Calculated properties

interstitial H atom in the vicinity of the a-La2O3/a-SiO2 interface, at a depth of 1.6 Å in amorphous La2O3 from interface 2, bonded to 1 La + 1 O for q = +1 and to 4 La for q = -1; HSE (remark: one site in one model; a metastable level; the H stays a proton, with its electrons on the stack's own atoms; this method missed its lab check); defect level (+1/0) above EV of a-La2O3 4.18 eV; (+1/0) charge transition level below the CBM of amorphous La2O3 0.55 eV; defect level (+1/0) above EV of a-SiO2 6.31 eV; (+1/0) charge transition level below the CBM of amorphous SiO2 1.16 eV
oxygen-vacancy–hydrogen complex near the interface of an amorphous La2O3 film on amorphous HfO2, 0.5 Å from interface 1 on the amorphous HfO2 side; TASK (remark: one site in one model; a metastable level in HSE06; the passivant doesn't stay bonded at the defect; includes a wider rearrangement of the stack; the same calculation in HSE06 missed its lab check); defect level (+3/+2) above EV of a-La2O3 3.26 eV